Calculated properties

clean Ru(0001) surface, reaction HfCl4 → HfCl3* + Cl* at a full inhibitor layer of acetic acid (bound by AcOH → C2H3O2* + ½ H2; 7.6 per nm²), less one molecule per cell,, 1.57 nm² supercell by r2SCAN+rVV10 (remark: the inhibitors move aside, over an unknown barrier) → transition-state Bader charge of the reacting Ru atom 0.05 e, transition-state Bader charge of the reacting Hf atom 2.55 e, transition-state Bader charge of the reacting Cl atom -0.53 e